ωB97M-V//r2SCAN+rVV10 predicts that aniline adsorbed on fluorinated bixbyite In2O3(111), with 10.1 F per nm² (molecular adsorption, coverage 0.56 nm⁻²) (remark: not checked against measurements; one of several forms of this termination; a bond of the surface opens) has an adsorption energy (negative if bound) of -1.88 eV.
r2SCAN+rVV10 predicts that a Hf atom (in ClHf; bonded to Cl, and to 4 O of the surface) of the adsorbed product of the step O-H* + (O)2HfCl2* → (O)3HfCl* + HCl (earlier: HfCl4 binds at O-H and loses Cl as HCl, then the grafted group loses Cl as HCl to another O-H) on hydroxylated (001) surface of monoclinic HfO2 with 7.6 bridging OH groups per nm² (adsorbed at a surface density of 0.95 × 10¹⁴ per cm²) (remark: the product may have lower forms) has a bond length Hf-Cl of 2.36 Å, a shortest bond length Hf-O (to the surface) of 1.95 Å, a longest bond length Hf-O (to the surface) of 2.07 Å and a height above the adsorbate-free surface's top heavy atom of 0.9 Å.
RPBE on rescaled r2SCAN geometries predicts that the V_Ti–Cl complex in pentatitanium trisilicide in P6_3/mcm, no. 193 (energetically most favorable Ti site, Cl adjacent to 5 Ti) (remark: not checked against measurements; includes the vacancy's move to another kind of site; a site further from the vacancy may bind it more) has a binding energy of interstitial Cl to the vacancy (positive if they attract, without zero-point energy) of 0.08 eV and a binding energy of interstitial Cl to the vacancy (positive if they attract, with zero-point energy from r2SCAN) of 0.08 eV.
r2SCAN meta-GGA predicts that a Zn atom (bonded to 4 O; 3.38 Å from the defect) at an O vacancy (charge 0; the missing O was bonded to 1 In and 2 Ga; nearest metals In at 1.6 Å, Ga at 1.7 Å, Ga at 2.2 Å, Zn at 3.4 Å and Zn at 3.5 Å) in amorphous oxide with a metal composition of In:Ga:Zn = 2:1:1 (remark: such values missed their lab check; a learned potential made the glass) has a quadrupole coupling C_Q of ⁶⁷Zn of 24.3 MHz and a field-gradient asymmetry η of 0.88.
HSE06 hybrid DFT predicts that the C–Be complex (C_N–Be_B) in c-boron nitride (charge -1, spin 1/2, about C3v symmetry, nucleus: B with 4 N at 1.56 to 1.57 Å, 2.85 Å from the atom with the most spin, mean of 3 alike) has a quadrupole coupling eQVzz/h of ¹¹B of -0.11 MHz, a net spin on the atom (in its Voronoi cell) of -0.001 electrons and a net p spin on the atom (in its PAW sphere) of -0.001 electrons.
r2SCAN+rVV10 gives tetragonal-phase (P4mm) KNbO3(001) with SrO-terminated SrMoO3(001) top and bottom contacts shorted together (17 cation planes thick, ending in NbO2, cubic perovskite SrMoO3 strained to fit the film, started as one domain, polarity named as it started) (remark: not checked against measurements; the film split into two opposed domains, so its polarization and field are only means; carriers spilled into the film in r2SCAN+rVV10, so barriers and fields reflect a pinned band edge, not the interface) an out-of-plane zero-field polarization of the structure in the film's middle of 10.4 μC/cm².
HSE06 on r2SCAN geometries predicts that a Ga atom (bonded to 4 O; 2.98 Å from the defect) at interstitial H (charge +1; as a hydroxyl; nearest metals Zn at 2.4 Å, In at 2.5 Å, Zn at 2.7 Å, In at 2.7 Å and Ga at 3.0 Å) in amorphous oxide with a metal composition of In:Ga:Zn = 2:1:3 (remark: such values missed their lab check; a learned potential made the glass; includes a lasting rearrangement of the glass) has a quadrupole coupling C_Q of ⁷¹Ga of -10.1 MHz.
harmonic transition-state theory on RPBE//rev-vdW-DF2 predicts that CCH2CHCCCHCHC* → CCH2CHCC* + CHCHC* on Ir(100) has a log10 of the forward rate constant in s⁻¹ (200 °C) of -3.9, a log10 of the forward rate constant in s⁻¹ (300 °C) of -0.8, a log10 of the forward rate constant in s⁻¹ (400 °C) of 1.4 and a log10 of the backward rate constant in s⁻¹ (300 °C, per site at unit coverages) of 1.0.
r2SCAN meta-GGA gives AlAs in F-43m (in shear on (110) along [001], other stresses relaxed) a strain normal to the plane (at 1.4% shear strain) of 0.0 %, a strain normal to the plane (at 3.5% shear strain) of 0.0 %, a strain normal to the plane (at 7% shear strain) of 0.1 %, a strain normal to the plane (at 10.5% shear strain) of 0.1 %, a strain normal to the plane (at 14% shear strain) of 0.3 % and a strain normal to the plane (at 17.5% shear strain) of 0.6 %.
r2SCAN+rVV10//rev-vdW-DF2 predicts that the reaction Hf(N(CH3)2)4(NH2)* → Hf(HN(CH3)2)(N(CH3)2)3(NH)* on Hf/N-terminated HfN(100) (remark: the same calculation in rev-vdW-DF2 missed its lab check) has an activation barrier from the adsorbed reactant of 1.16 eV.
HSE06 hybrid DFT predicts that interstitial H near the interface of SiO2 on Si0.5Ge0.5(001) strained to Si (d = 1.1 Å from interface 2 into a-SiO2, bonding: 1 O (q = +1), 1 Si (q = -1)) (remark: one site in one model; its rebonding leaves an atom further out short of a bond; this method missed its lab check) has an effective correlation energy U (charge 0) of 0.10 eV.
LAK ΔSCF on r2SCAN geometries predicts that a Zn atom (with a share of the trapped electrons; neighbours O at 2.00, 2.07, 2.14 and 2.25 Å; nearest metal In at 2.65 Å; 2.74 Å from the defect) at interstitial H (charge -1; as a hydroxyl; nearest metals Ga at 2.4 Å, Ga at 2.6 Å, Ga at 2.6 Å, Zn at 2.7 Å and Zn at 2.8 Å) in amorphous In-Ga-Zn oxide (In:Ga:Zn = 1:1:4) (remark: not checked against measurements; a learned potential made the glass; it may ionize in a larger cell; metals trap two of the electrons, and in HSE06 such forms are almost never as stable as charge +1; includes a lasting rearrangement of the glass; without the cell's charged background, about 0.2 eV higher per unit of positive charge) has a core-level Zn 2p binding-energy shift (relative to its element's mean in the defect-free film) of 0.11 eV.
ωB97M-V with measured sublimation enthalpies and rev-vdW-DF2's formation energy of the solid predicts that the reaction 2 Ni(iPr-dad)2(g) + 3/2 [AlCl3]2(g) → Ni2Al3(s) + 8 CH3CCH(g) + 8 HCN(g) + 15/2 H2(g) + 9 HCl(g) (iPr-dad: 1,4-diisopropyl-1,4-diazabutadiene) (remark: this method missed its lab check) has a reaction enthalpy at 298 K of 35.31 eV.
HSE06 ΔSCF predicts that a C atom (bonded to 4 Si at 1.88 to 1.98 Å; 2.3 Å from the defect's centre; 1.2 Å into the 4H-SiC from the interface at the Si face (0001) of 4H-SiC) at interstitial H (charge -1; 2.5 Å into the 4H-SiC from the interface at the Si face (0001) of 4H-SiC) in a stack of SiO2/4H-SiC structure (polar faces) after nitridation (remark: atoms' shifts narrowly missed their lab check; one small model of the interface) has a core-level C 1s binding-energy shift (relative to the mean line inside the 4H-SiC without the defect) of -0.36 eV.
r2SCAN on HSE06 geometries predicts that Mn on C's site in C in Fd-3m (charge +1, spin 1, about C3v symmetry) has a net spin on all the C atoms of -0.06 electrons and a net spin on all the Mn atoms of 2.06 electrons.
HSE06-D3(BJ)//r2SCAN+rVV10 predicts that the etch step (*Ge)2(*SiH)Ge• + SF6(g) → (*Ge)2(*SiH)GeF + SF5(g) (the dangling bond taking F from SF6) on dimerized Si0.5Ge0.5(100)-(2×1) with all dimer atoms singly capped by hydrogen (simulation cell of 1.22 nm²) (remark: its k-points omit Γ, so the gap may be too wide; one random arrangement of the alloy) has a lowest unoccupied level of the slab (after the step, with any gaseous product gone, relative to vacuum) of -3.56 eV.
LC-ωPBE-D3(BJ)/SMD//B3LYP-D4 gives the aqueous cleavage of the Si-N bond of Si(NHSiH3)2F-NHSiH3 (a cluster model of silicon nitride) by water (helped by HF) (3 further explicit waters, etchant at 1 mol/L, associative path) (remark: this method missed its lab check; another of the molecules may react from a side branch more easily; ωB97M-V's Si-N barriers are far below those from measured etch rates) a Gibbs energy barrier at 25 °C (largest rise from the reactants or any minimum reached first) of 58.2 kJ/mol.
r2SCAN meta-GGA predicts that the S–Al complex (S_Ge–Al_Ge) in alpha-germanium (total magnetic moment 1 μB for q = 0 and 0 μB for q = -1) (remark: it has rearranged away from the named sites; one charge would lose its carrier to a band; depends on the cell's size; one vibration describes it poorly; such values missed their lab check) has an effective phonon energy (charge 0, along the 0/-1 configuration coordinate) of 15 meV and an effective phonon energy (charge -1, along the 0/-1 configuration coordinate) of 13 meV.
r2SCAN+rVV10 on rescaled rev-vdW-DF2 geometries gives S in place of one Ni atom 3.3 Å below the Ni/Si-terminated NiSi(010) surface (axes b < a < c) (remark: the same calculation in rev-vdW-DF2 missed its lab check on pure metals) a substitution energy (S taken from gaseous H2S minus H2, Ni returned to ferromagnetic solid Ni) of 3.27 eV and a segregation energy (from the like site 5.0 Å deep, negative if this site is favored) of -0.28 eV.
r2SCAN with a full core hole gives an O atom (neighbours Ga at 1.83 Å (which has 4 O), In at 2.06 Å (5 O), In at 2.11 Å (5 O); 2.66 Å from the defect) at an O vacancy (charge +2; the missing O was bonded to 2 In and 1 Ga; nearest metals In at 2.3 Å, Ga at 2.6 Å, In at 2.8 Å, Zn at 3.0 Å and In at 3.8 Å) in amorphous oxide with a metal composition of In:Ga:Zn = 4:1:1 (1 eV smearing, energy calibration from the experimental ZnO peak position) (remark: such values missed their lab check; a learned potential made the glass) an onset of the O K-edge absorption (where the cross-section reaches 0.25 Mb) of 531.76 eV, a centroid of the O K-edge absorption (over 528 to 548 eV) of 538.38 eV, a peak energy of the O K-edge absorption (1st of 3 peaks) of 533.4 eV, a peak energy of the O K-edge absorption (2nd of 3 peaks) of 537.2 eV and a peak energy of the O K-edge absorption (3rd of 3 peaks) of 539.1 eV.
RPBE//r2SCAN+rVV10 predicts that the etch step (*Si)3Si(OH) + HCl(g) → (*Si)3SiCl + H2O(g) (HCl replacing OH) on OH-terminated Si(111) (one OH per top-layer Si) (simulation cell of 1.15 nm²) (remark: not checked against measurements; a proton is already shared or passed in the adsorbed state) has an adsorption energy before reaction (negative if bound) of -0.02 eV.
RPBE//rev-vdW-DF2 predicts that the reaction Ni(dmap)2* → Ni(CH3N(CH3)CH2C(CH3)O)(dmap)* + H* on Al/Ni-terminated NiAl(110) precovered with 1.8 CH3CH(CH2)CH3 per nm² (1.64 nm² cell, dmap: 1-dimethylamino-2-propoxide) (remark: the barrier may be far too high, as the path may not begin at the reactant's lowest pose; any barrier to entering the layer is left out) has an energy of the transition state relative to the gas-phase reactant of 1.72 eV.
r2SCAN meta-GGA predicts that an In atom (with a share of the trapped electrons; neighbours O at 2.10, 2.38 and 2.54 Å; nearest metal Ga at 3.04 Å; 2.52 Å from the defect) at an O vacancy holding one H (charge -1; as H on metal; the missing O was bonded to 1 In and 3 Ga; nearest metals Ga at 1.7 Å, Ga at 1.9 Å, Ga at 2.2 Å, In at 2.5 Å and Ga at 3.4 Å) in amorphous In-Ga mixed oxide with a molar In-to-Ga ratio of 1:2 (remark: such values missed their lab check, which had only other elements; a learned potential made the glass; it may ionize in a larger cell; metals trap two of the electrons, and in HSE06 such forms are almost never as stable as charge +1) has a quadrupole coupling C_Q of ¹¹⁵In of -394 MHz and a field-gradient asymmetry η of 0.34.
r2SCAN meta-GGA gives an O atom (bonded to 1 Ga and 3 Zn; 3.31 Å from the defect) at an O vacancy (charge +2; the missing O was bonded to 1 Ga and 3 Zn; nearest metals Zn at 2.2 Å, Zn at 2.4 Å, Zn at 2.8 Å, Ga at 2.9 Å and Ga at 3.1 Å) in amorphous Ga-Zn oxide (Ga:Zn = 1:5) (remark: such values missed their lab check; a learned potential made the glass; includes a lasting rearrangement of the glass) a quadrupole coupling C_Q of ¹⁷O of 4.00 MHz and a field-gradient asymmetry η of 0.78.